Calculations on Sn5Rh3Y2 [Cmc21] with r²SCAN yield a computed bandgap energy of 0.00 eV. Experiment gives it a band gap of 0 eV (metallic, no gap).